Relaxed structures from a DFT study of an N vacancy near the interface of SiO2 on the polar faces of GaN

They can include metastable forms and reference structures, such as a clean host or a free molecule. Learned potentials proposed many of the starting structures, and made any amorphous part.

A periodic cell (Ga79H6N74O73Si33, charge -2, net moment 1 μB), relaxed in r2SCAN:
265
Lattice="11.4786 0 0 -0.4415 11.4701 0 0.483 -0.349 25.1699" pbc="T T T"
N 2.138 8.807 0.247
N 8.418 7.223 0.514
N 4.551 11.061 0.633
N 9.35 4.192 0.696
N 3.208 5.729 0.712
N 0.066 6.485 0.683
N 5.351 8.056 0.701
N 1.873 0.452 0.82
N 6.206 4.901 0.763
N 10.654 9.574 0.806
N 7.693 10.372 0.843
N 10.297 1.201 0.913
N 7.167 1.926 0.908
N 1 3.475 0.851
N 4.092 2.685 0.994
Ga 1.842 7.058 1.218
Ga 7.983 5.448 1.275
Ga 10.219 7.746 1.258
Ga 7.145 8.573 1.346
Ga 3.825 9.292 1.277
Ga 0.992 10.076 1.275
Ga 6.713 0.107 1.41
Ga 3.708 0.83 1.404
Ga 8.952 2.439 1.448
Ga 2.762 3.991 1.446
Ga 11.103 4.745 1.356
Ga 4.968 6.259 1.405
Ga 0.56 1.702 1.5
Ga 5.856 3.196 1.543
Ga 9.426 10.9 1.504
N 1.889 7.019 3.202
N 10.256 7.78 3.239
N 1 10.083 3.238
N 11.153 4.731 3.312
N 8.056 5.511 3.259
N 4.991 6.395 3.343
N 7.23 8.565 3.284
N 6.792 0.153 3.357
N 3.753 0.783 3.372
N 0.617 1.683 3.416
N 8.966 2.455 3.394
N 2.802 3.967 3.376
N 9.442 10.863 3.42
N 5.871 3.23 3.452
Ga 2.498 8.86 3.611
Ga 3.237 5.796 3.94
Ga 0.136 6.537 3.899
Ga 8.513 7.276 3.943
Ga 10.763 9.541 3.945
Ga 1.945 0.355 3.962
Ga 10.313 1.185 4.025
Ga 7.199 1.928 4.022
Ga 4.11 2.632 4.014
Ga 1.02 3.486 3.993
Ga 9.381 4.259 3.967
Ga 6.297 5.065 3.991
Ga 5.416 8.281 4.032
Ga 7.666 10.34 3.985
Ga 4.667 10.896 4.066
N 2.427 8.847 5.753
N 1.925 0.39 5.913
N 1.02 3.47 5.924
N 9.397 4.26 5.917
N 6.327 5.011 5.935
N 3.259 5.769 5.885
N 0.158 6.534 5.867
N 8.535 7.285 5.906
N 10.781 9.561 5.894
N 7.671 10.334 5.941
N 10.314 1.175 5.969
N 7.205 1.93 5.957
N 4.101 2.698 5.959
N 5.483 8.04 5.988
N 4.591 11.123 6.014
Ga 8.969 2.465 6.544
Ga 2.777 4.009 6.547
Ga 11.178 4.748 6.528
Ga 1.955 7.085 6.452
Ga 10.302 7.796 6.535
Ga 1.085 10.06 6.519
Ga 6.798 0.144 6.609
Ga 3.68 0.899 6.577
Ga 0.625 1.674 6.562
Ga 5.882 3.225 6.563
Ga 8.075 5.521 6.6
Ga 5.01 6.279 6.597
Ga 7.229 8.557 6.613
Ga 4.143 9.315 6.58
Ga 9.454 10.826 6.55
N 1.964 7.064 8.396
N 3.671 0.905 8.523
N 0.633 1.672 8.522
N 8.953 2.46 8.473
N 5.873 3.233 8.511
N 2.748 4.016 8.49
N 11.17 4.724 8.472
N 10.292 7.8 8.489
N 4.156 9.313 8.534
N 1.061 10.084 8.512
N 9.472 10.818 8.499
N 6.806 0.142 8.553
N 8.06 5.513 8.566
N 5.016 6.275 8.553
N 7.234 8.565 8.565
Ga 10.297 1.177 9.024
Ga 0.205 6.535 8.989
Ga 7.192 1.952 9.146
Ga 4.076 2.729 9.067
Ga 9.403 4.227 9.136
Ga 1.938 0.383 9.207
Ga 1.009 3.467 9.173
Ga 3.239 5.786 9.168
Ga 8.54 7.29 9.211
Ga 5.47 8.049 9.249
Ga 2.393 8.804 9.169
Ga 10.797 9.549 9.187
Ga 7.712 10.345 9.186
Ga 4.572 11.103 9.156
Ga 6.285 4.993 9.253
N 10.263 1.186 10.907
N 0.253 6.52 10.862
N 4.01 2.765 10.953
N 7.161 1.965 11.092
N 9.387 4.206 11.077
N 3.252 5.768 11.094
N 2.409 8.798 11.08
N 7.772 10.372 11.13
N 4.569 11.147 11.095
N 0.934 3.438 11.196
N 8.549 7.27 11.193
N 5.521 8.044 11.215
N 10.823 9.495 11.225
N 1.951 0.399 11.277
N 6.242 4.955 11.268
Ga 11.138 4.847 11.601
Ga 10.387 7.614 11.64
Ga 6.802 0.154 11.684
Ga 3.787 1.023 11.695
Ga 0.479 1.582 11.662
Ga 8.949 2.415 11.682
Ga 5.745 3.119 11.727
Ga 9.566 10.899 11.69
Ga 2.751 4.012 11.788
Ga 8.044 5.452 11.769
Ga 1.935 7.027 11.773
Ga 4.942 6.302 11.945
Ga 7.273 8.616 11.877
Ga 4.15 9.345 11.881
Ga 1.145 10.01 11.897
O 10.683 6.008 13.08
O 10.935 0.272 13.215
O 4.903 2.055 13.209
H 2.731 3.951 13.315
H 1.717 6.908 13.281
O 6.714 -0.072 13.452
O 8.981 2.013 13.456
O 8.21 5.3 13.566
O 7.43 8.975 13.674
O 1.408 9.738 13.675
O 4.785 6.372 13.791
Si 9.632 5.572 14.245
Si 9.828 0.914 14.272
Si 7.077 10.385 14.395
Si 4.97 2.416 14.803
O 8.484 11.143 14.827
O 6.07 3.628 14.888
Si 2.358 9.489 14.934
O 10.129 4.256 15.024
O 3.137 8.072 14.988
O 3.488 10.667 14.994
Si 3.926 6.672 15.12
O 3.519 2.904 15.333
O 2.818 5.48 15.345
O 9.626 6.832 15.275
O 10.6 1.667 15.487
O 0.983 3.495 15.694
O 6.07 10.225 15.677
O 5.427 1.194 15.752
Si 2.5 4.009 15.928
Si 10.897 3.191 15.953
O 7.376 5.823 16.041
Si 4.719 11.073 15.966
Si 6.786 4.297 16.175
O 1.487 9.571 16.293
Si 8.519 6.935 16.432
O 4.796 6.764 16.538
O 7.91 3.276 16.723
O 8.153 8.505 16.662
O 10.444 9.886 16.849
O 5.633 4.421 17.318
O 10.361 3.322 17.501
O 2.637 4.072 17.519
Si 0.443 9.597 17.486
Si 8.969 9.651 17.484
O 4.252 10.787 17.492
O 8.038 10.96 17.697
Si 5.267 5.916 17.854
O 9.115 6.464 17.865
Si 8.826 3.187 18.064
O 0.457 8.167 18.28
O 0.86 10.806 18.505
O 6.596 6.416 18.692
O 8.569 1.806 18.85
Si 2.733 4.853 18.909
O 4.054 5.801 18.914
Si 4.851 -0.175 19.015
Si 7.973 0.313 19.014
O 9.333 9.196 19.006
O 8.364 4.357 19.1
Si 8.133 5.966 19.06
O 6.383 0.309 19.184
O 3.939 1.153 19.235
O 1.436 5.793 19.151
Si 0.953 7.288 19.553
Si 1.155 -0.137 20.036
O 2.869 3.656 19.97
O 3.998 10.052 19.999
O 2.246 8.039 20.161
O 1.621 1.396 20.282
Si 3.106 2.091 20.276
Si 9.405 10.099 20.358
O 8.109 11.06 20.353
O 8.583 6.628 20.453
O 10.652 11.121 20.457
O 11.207 7.103 20.621
Si 2.83 9.358 20.901
O 1.632 10.438 21.007
Si 9.76 7.354 21.302
O 9.496 8.946 21.47
O 3.982 2.164 21.625
O 5.302 0 22.367
O 3.16 8.884 22.419
Si 4.819 1.461 22.804
O 9.619 6.747 22.82
O 0.952 7.664 23.358
O 5.704 8.943 23.36
O 4.864 4.421 23.501
O 11.018 4.584 23.515
O 6.041 2.223 23.556
O 9.744 2.226 23.612
O 8.317 4.398 23.631
O 2.288 5.09 23.557
O 1.089 1.226 23.736
O 6.948 6.572 23.679
Si 2.133 8.702 23.69
O 7.731 -0.254 23.806
O 4.28 6.879 23.778
O 8.306 8.653 23.812
O 1.568 10.243 23.774
Ga 5.546 10.659 23.826
O 9.865 10.678 23.804
O 3.654 1.076 23.926
Ga 0.697 5.921 23.896
Si 9.752 3.766 24.044
Ga 6.557 3.999 23.988
Si 8.497 7.069 23.951
Ga 10.83 0.905 24.118
Si 3.752 5.375 24.091
Si 5.7 7.572 24.104
Si 2.281 0.294 24.237
Si 8.407 10.185 24.248
H 1.497 3.07 24.998
H 11.066 9.34 24.96
H 7.619 1.546 25.052
H 4.641 2.333 25.148

A periodic cell (Ga79H6N74O73Si33, charge -1), relaxed in r2SCAN:
265
Lattice="11.4786 0 0 -0.4415 11.4701 0 0.483 -0.349 25.1699" pbc="T T T"
N 2.308 8.897 0.405
N 4.65 11.288 0.416
N 8.448 7.252 0.539
N 9.386 4.228 0.713
N 3.225 5.781 0.719
N 0.124 6.523 0.731
N 5.37 8.104 0.718
N 1.9 0.486 0.833
N 6.244 4.938 0.754
N 7.733 10.387 0.831
N 10.321 1.219 0.921
N 7.219 1.993 0.882
N 4.111 2.786 0.942
N 1.011 3.499 0.858
N 10.744 9.597 0.869
Ga 6.771 0.17 1.33
Ga 3.738 0.935 1.298
Ga 8.011 5.473 1.285
Ga 1.898 7.125 1.269
Ga 10.251 7.772 1.277
Ga 4.082 9.604 1.255
Ga 8.991 2.47 1.45
Ga 2.764 4.042 1.439
Ga 11.131 4.777 1.374
Ga 4.992 6.274 1.39
Ga 7.148 8.597 1.369
Ga 1.089 10.104 1.366
Ga 0.58 1.722 1.505
Ga 5.88 3.232 1.521
Ga 9.466 10.91 1.506
N 6.76 0.119 3.3
N 3.673 0.926 3.294
N 11.146 4.727 3.332
N 8.057 5.507 3.273
N 4.981 6.227 3.326
N 1.898 7.039 3.251
N 10.225 7.785 3.265
N 7.068 8.538 3.325
N 1.142 10.008 3.328
N 0.588 1.659 3.426
N 8.951 2.439 3.4
N 5.872 3.193 3.434
N 2.76 3.973 3.373
N 9.435 10.825 3.43
Ga 4.494 10.955 3.69
Ga 0.118 6.535 3.909
Ga 8.454 7.286 3.949
Ga 1.94 0.355 3.957
Ga 10.288 1.16 4.024
Ga 7.176 1.885 3.998
Ga 4.089 2.677 3.996
Ga 0.999 3.464 3.997
Ga 9.372 4.246 3.971
Ga 6.314 4.998 3.988
Ga 3.209 5.759 3.955
Ga 2.585 8.728 4.024
Ga 10.801 9.53 3.955
Ga 7.618 10.302 3.965
Ga 5.197 8.044 4.056
N 4.534 11.03 5.824
N 1.893 0.363 5.919
N 7.169 1.888 5.94
N 0.995 3.445 5.934
N 9.367 4.228 5.926
N 6.305 4.977 5.942
N 3.228 5.738 5.913
N 0.128 6.504 5.89
N 8.509 7.262 5.917
N 10.748 9.544 5.913
N 7.635 10.301 5.927
N 10.286 1.148 5.975
N 4.079 2.67 5.952
N 5.45 8 6.027
N 2.332 8.803 5.996
Ga 6.723 0.089 6.519
Ga 3.672 0.844 6.508
Ga 8.932 2.429 6.533
Ga 11.145 4.714 6.532
Ga 1.905 7.008 6.535
Ga 10.274 7.775 6.539
Ga 9.409 10.803 6.539
Ga 0.598 1.652 6.559
Ga 5.859 3.189 6.552
Ga 2.751 3.967 6.557
Ga 8.051 5.495 6.598
Ga 4.983 6.23 6.614
Ga 7.201 8.528 6.598
Ga 4.116 9.288 6.589
Ga 1.012 10.066 6.588
N 6.755 0.108 8.505
N 3.649 0.868 8.486
N 0.606 1.644 8.525
N 8.919 2.427 8.468
N 5.845 3.2 8.507
N 2.718 3.98 8.505
N 11.138 4.69 8.483
N 1.929 7.006 8.466
N 10.264 7.773 8.503
N 9.43 10.788 8.499
N 8.032 5.486 8.571
N 4.985 6.232 8.578
N 7.209 8.535 8.569
N 4.128 9.292 8.582
N 1.009 10.072 8.576
Ga 10.268 1.148 9.013
Ga 0.156 6.494 9.013
Ga 7.161 1.912 9.119
Ga 4.05 2.692 9.053
Ga 9.37 4.193 9.132
Ga 2.331 8.769 9.144
Ga 4.546 11.107 9.127
Ga 1.912 0.374 9.217
Ga 0.975 3.434 9.182
Ga 3.211 5.736 9.202
Ga 8.516 7.259 9.214
Ga 5.464 7.998 9.209
Ga 10.741 9.522 9.211
Ga 7.669 10.323 9.169
Ga 6.267 4.95 9.252
N 10.232 1.159 10.897
N 3.986 2.729 10.945
N 0.22 6.496 10.881
N 7.124 1.927 11.077
N 9.353 4.18 11.077
N 3.222 5.734 11.129
N 2.368 8.771 11.103
N 7.736 10.347 11.126
N 4.534 11.128 11.118
N 0.898 3.406 11.213
N 8.509 7.244 11.199
N 5.486 8.023 11.243
N 1.928 0.383 11.29
N 6.216 4.926 11.27
N 10.786 9.463 11.261
Ga 4.126 9.313 11.472
Ga 11.102 4.816 11.609
Ga 6.795 0.136 11.706
Ga 3.743 1.02 11.736
Ga 0.435 1.552 11.696
Ga 8.918 2.388 11.665
Ga 5.719 3.09 11.722
Ga 10.349 7.575 11.678
Ga 9.534 10.884 11.685
Ga 2.716 3.964 11.8
Ga 8.016 5.422 11.78
Ga 1.89 6.974 11.8
Ga 7.268 8.597 11.895
Ga 1.094 10.01 11.917
Ga 4.915 6.242 11.967
O 10.636 6.008 13.072
O 10.949 0.3 13.198
O 4.887 2.038 13.214
H 2.717 3.88 13.324
H 1.671 6.921 13.309
O 8.938 1.978 13.437
O 6.646 -0.163 13.454
O 8.179 5.284 13.575
O 7.397 8.93 13.693
O 1.461 9.76 13.671
O 4.808 6.361 13.797
Si 9.818 0.911 14.26
Si 9.602 5.56 14.252
Si 7.065 10.349 14.412
Si 4.963 2.42 14.813
O 8.488 11.112 14.77
O 6.06 3.635 14.882
O 3.173 8.078 14.913
Si 2.383 9.49 14.947
O 10.129 4.236 14.989
O 3.536 10.647 14.967
Si 3.932 6.665 15.119
O 3.514 2.908 15.341
O 2.809 5.482 15.307
O 9.622 6.819 15.276
O 10.579 1.664 15.475
O 5.436 1.197 15.749
O 0.98 3.487 15.684
O 6.089 10.23 15.719
Si 10.892 3.187 15.945
Si 2.49 4.02 15.922
O 7.365 5.841 16.039
Si 4.73 11.079 15.984
Si 6.778 4.311 16.17
O 1.53 9.551 16.308
Si 8.517 6.944 16.437
O 4.779 6.771 16.541
O 8.182 8.523 16.648
O 7.908 3.294 16.71
O 10.491 9.879 16.852
O 5.626 4.434 17.312
O 10.356 3.333 17.486
O 2.626 4.127 17.505
Si 0.485 9.602 17.51
Si 9.01 9.655 17.482
O 4.215 10.811 17.493
O 8.098 10.979 17.675
Si 5.268 5.927 17.861
O 9.115 6.474 17.866
Si 8.821 3.2 18.056
O 0.502 8.188 18.321
O 0.903 10.819 18.514
O 6.6 6.428 18.689
O 8.565 1.819 18.835
Si 2.733 4.877 18.913
O 4.059 5.817 18.923
Si 4.861 -0.17 19.026
Si 7.996 0.316 18.991
O 9.355 9.193 19.002
O 6.406 0.282 19.132
O 8.362 4.366 19.094
Si 8.137 5.976 19.066
O 1.444 5.817 19.179
O 3.974 1.167 19.282
Si 0.979 7.309 19.603
O 2.863 3.664 19.947
O 4.013 10.05 19.999
Si 1.181 -0.131 20.051
O 2.265 8.043 20.244
O 1.63 1.407 20.285
Si 3.108 2.112 20.291
O 8.129 11.069 20.333
Si 9.419 10.102 20.353
O 8.597 6.629 20.459
O 10.676 11.111 20.455
O 11.224 7.127 20.659
Si 2.861 9.38 20.943
O 1.66 10.46 21.035
Si 9.765 7.364 21.316
O 9.487 8.956 21.471
O 3.947 2.242 21.658
O 5.394 0.116 22.244
O 3.245 8.957 22.463
Si 4.838 1.518 22.782
O 9.641 6.758 22.833
O 5.754 9.008 23.385
O 4.924 4.521 23.495
O 11.069 4.625 23.548
O 1.116 7.677 23.488
O 6.046 2.289 23.552
O 9.797 2.26 23.628
O 8.369 4.443 23.642
O 2.336 5.085 23.561
O 7.88 -0.219 23.72
O 1.128 1.229 23.732
O 6.959 6.609 23.705
Ga 5.675 10.776 23.682
O 4.277 6.96 23.803
Si 2.285 8.732 23.783
O 8.35 8.661 23.814
O 1.628 10.231 23.836
O 9.976 10.659 23.846
O 3.701 1.044 23.905
Ga 0.77 5.934 23.945
Ga 6.601 4.057 23.979
Si 8.522 7.078 23.969
Ga 10.867 0.918 24.121
Si 9.8 3.8 24.06
Si 3.784 5.431 24.096
Si 5.721 7.632 24.118
Si 2.314 0.298 24.244
Si 8.494 10.187 24.234
H 7.679 1.624 25.026
H 1.501 3.091 25.005
H 11.194 9.371 25.022
H 4.682 2.47 25.098

A periodic cell (Ga79H6N74O73Si33, net moment 1 μB), relaxed in r2SCAN:
265
Lattice="11.4786 0 0 -0.4415 11.4701 0 0.483 -0.349 25.1699" pbc="T T T"
N 2.198 8.825 0.307
N 8.435 7.216 0.517
N 4.577 11.105 0.589
N 9.363 4.189 0.709
N 3.213 5.74 0.719
N 0.092 6.49 0.705
N 5.38 8.037 0.678
N 1.882 0.455 0.834
N 6.223 4.897 0.761
N 10.686 9.572 0.83
N 7.708 10.365 0.849
N 10.305 1.197 0.915
N 7.179 1.925 0.912
N 1.004 3.475 0.854
N 4.098 2.705 0.983
Ga 3.937 9.337 1.122
Ga 1.861 7.067 1.237
Ga 7.996 5.443 1.272
Ga 10.233 7.744 1.258
Ga 7.164 8.565 1.332
Ga 1.017 10.083 1.299
Ga 6.733 0.107 1.391
Ga 3.712 0.857 1.368
Ga 8.964 2.436 1.445
Ga 2.761 3.998 1.439
Ga 11.112 4.747 1.358
Ga 4.98 6.238 1.385
Ga 0.562 1.705 1.498
Ga 5.865 3.194 1.534
Ga 9.442 10.898 1.503
N 1.917 7.065 3.231
N 10.247 7.784 3.247
N 11.154 4.737 3.319
N 8.055 5.508 3.263
N 4.984 6.338 3.333
N 7.175 8.556 3.289
N 1.047 10.067 3.268
N 6.747 0.114 3.355
N 3.718 0.826 3.353
N 0.6 1.68 3.42
N 8.952 2.442 3.398
N 5.866 3.212 3.449
N 2.783 3.974 3.374
N 9.433 10.85 3.426
Ga 2.466 8.851 3.837
Ga 3.226 5.782 3.948
Ga 0.131 6.542 3.903
Ga 8.501 7.272 3.944
Ga 1.927 0.371 3.968
Ga 10.299 1.178 4.029
Ga 7.186 1.909 4.018
Ga 4.096 2.658 4.012
Ga 1.008 3.482 3.997
Ga 9.377 4.251 3.966
Ga 6.307 5.032 3.989
Ga 5.396 8.15 4.012
Ga 10.764 9.54 3.95
Ga 7.65 10.325 3.984
Ga 4.582 10.991 4.041
N 1.909 0.385 5.922
N 1.007 3.465 5.929
N 9.382 4.252 5.918
N 6.313 5.005 5.936
N 3.243 5.764 5.896
N 0.144 6.529 5.875
N 8.518 7.282 5.908
N 2.391 8.838 5.853
N 10.767 9.559 5.903
N 7.652 10.327 5.941
N 10.299 1.168 5.975
N 7.186 1.917 5.954
N 4.086 2.693 5.96
N 5.452 8.044 5.973
N 4.565 11.101 5.994
Ga 8.952 2.458 6.543
Ga 11.161 4.738 6.532
Ga 1.927 7.053 6.489
Ga 10.287 7.793 6.54
Ga 6.782 0.135 6.599
Ga 3.658 0.9 6.579
Ga 0.607 1.675 6.57
Ga 5.869 3.217 6.564
Ga 2.759 3.999 6.558
Ga 8.064 5.514 6.6
Ga 4.994 6.264 6.597
Ga 7.215 8.552 6.604
Ga 4.128 9.311 6.608
Ga 1.044 10.076 6.562
Ga 9.435 10.822 6.553
N 1.945 7.051 8.425
N 3.654 0.904 8.527
N 0.62 1.667 8.528
N 8.935 2.454 8.472
N 5.857 3.226 8.512
N 2.731 4.011 8.501
N 11.155 4.716 8.477
N 10.277 7.797 8.494
N 1.035 10.088 8.549
N 9.451 10.81 8.504
N 6.785 0.138 8.552
N 8.045 5.509 8.566
N 5.001 6.267 8.557
N 7.218 8.558 8.563
N 4.14 9.314 8.577
Ga 10.282 1.174 9.025
Ga 0.177 6.522 9.002
Ga 7.179 1.95 9.147
Ga 4.061 2.731 9.076
Ga 9.387 4.22 9.137
Ga 4.56 11.133 9.142
Ga 1.918 0.393 9.236
Ga 0.989 3.46 9.19
Ga 3.223 5.774 9.186
Ga 8.53 7.281 9.213
Ga 5.476 8.024 9.224
Ga 2.347 8.793 9.157
Ga 10.765 9.542 9.209
Ga 7.695 10.341 9.191
Ga 6.277 4.981 9.254
N 10.245 1.184 10.903
N 0.239 6.521 10.87
N 3.998 2.762 10.959
N 7.138 1.957 11.095
N 9.369 4.205 11.076
N 3.236 5.767 11.11
N 2.385 8.797 11.105
N 7.756 10.367 11.137
N 4.547 11.152 11.124
N 0.913 3.431 11.215
N 8.525 7.268 11.19
N 5.499 8.05 11.244
N 1.94 0.405 11.295
N 6.228 4.955 11.265
N 10.805 9.486 11.251
Ga 4.141 9.341 11.494
Ga 11.118 4.843 11.611
Ga 6.812 0.16 11.717
Ga 0.447 1.575 11.71
Ga 8.935 2.416 11.679
Ga 5.731 3.119 11.739
Ga 10.365 7.595 11.678
Ga 9.553 10.906 11.693
Ga 3.759 1.048 11.752
Ga 2.729 4.001 11.803
Ga 8.03 5.448 11.778
Ga 1.905 6.998 11.799
Ga 7.285 8.616 11.903
Ga 1.106 10.033 11.926
Ga 4.924 6.266 11.969
O 10.644 6.04 13.065
O 10.967 0.321 13.2
O 4.891 2.037 13.213
H 2.738 3.942 13.327
H 1.685 6.927 13.306
O 8.944 1.985 13.442
O 6.653 -0.167 13.456
O 8.191 5.304 13.568
O 7.414 8.931 13.698
O 1.466 9.765 13.673
O 4.805 6.367 13.794
Si 9.83 0.922 14.266
Si 9.614 5.578 14.251
Si 7.08 10.351 14.416
Si 4.966 2.42 14.816
O 8.504 11.116 14.763
O 6.065 3.634 14.873
O 3.169 8.077 14.912
Si 2.39 9.495 14.949
O 10.142 4.245 14.97
O 3.551 10.643 14.958
Si 3.937 6.669 15.124
O 3.514 2.906 15.333
O 2.822 5.483 15.331
O 9.631 6.827 15.283
O 10.586 1.675 15.48
O 5.441 1.197 15.749
O 0.984 3.499 15.682
O 6.105 10.232 15.72
Si 10.897 3.202 15.942
Si 2.497 4.016 15.932
O 7.375 5.837 16.034
Si 4.742 11.077 15.979
Si 6.782 4.311 16.165
O 1.537 9.567 16.307
Si 8.522 6.943 16.441
O 4.792 6.785 16.538
O 7.907 3.29 16.706
O 8.18 8.519 16.657
O 10.487 9.874 16.837
O 5.623 4.438 17.299
O 10.354 3.351 17.48
O 2.63 4.091 17.518
Si 0.478 9.591 17.498
Si 9.013 9.653 17.483
O 4.228 10.801 17.486
O 8.097 10.974 17.678
Si 5.268 5.93 17.855
O 9.117 6.471 17.871
Si 8.821 3.2 18.052
O 0.494 8.16 18.281
O 0.884 10.797 18.521
O 6.598 6.426 18.687
O 8.574 1.816 18.831
Si 2.74 4.861 18.916
O 4.056 5.815 18.912
Si 4.868 -0.177 19.017
Si 8.001 0.316 18.992
O 9.375 9.201 19.004
O 6.41 0.283 19.143
O 8.355 4.361 19.093
Si 8.133 5.97 19.063
O 1.444 5.795 19.179
O 3.974 1.155 19.27
Si 0.971 7.292 19.569
Si 1.177 -0.134 20.05
O 2.894 3.66 19.966
O 4.022 10.043 19.997
O 2.254 8.046 20.197
O 1.631 1.405 20.276
Si 3.115 2.098 20.283
O 8.133 11.071 20.337
Si 9.423 10.104 20.358
O 8.588 6.624 20.459
O 10.68 11.11 20.485
O 11.218 7.125 20.632
Si 2.853 9.369 20.91
O 1.67 10.464 21.03
Si 9.765 7.362 21.297
O 9.478 8.95 21.475
O 3.955 2.186 21.659
O 5.339 0.032 22.316
O 3.195 8.909 22.439
Si 4.826 1.47 22.798
O 9.649 6.75 22.822
O 1.008 7.658 23.416
O 5.713 8.951 23.375
O 4.886 4.427 23.518
O 11.042 4.578 23.54
O 6.046 2.221 23.571
O 9.752 2.219 23.63
O 8.341 4.406 23.645
O 2.303 5.071 23.567
O 1.109 1.224 23.746
O 6.969 6.56 23.655
Si 2.18 8.707 23.707
O 7.78 -0.25 23.8
O 4.287 6.884 23.777
O 8.31 8.639 23.829
O 1.576 10.225 23.814
Ga 5.598 10.691 23.755
O 9.906 10.655 23.83
O 3.689 1.028 23.937
Ga 0.722 5.912 23.905
Si 8.52 7.053 23.942
Ga 6.581 3.993 23.975
Ga 10.847 0.897 24.109
Si 9.771 3.761 24.052
Si 3.763 5.375 24.089
Si 5.726 7.557 24.07
Si 2.294 0.285 24.243
Si 8.44 10.171 24.248
H 1.497 3.071 25
H 11.109 9.346 24.983
H 7.634 1.545 25.055
H 4.656 2.366 25.137
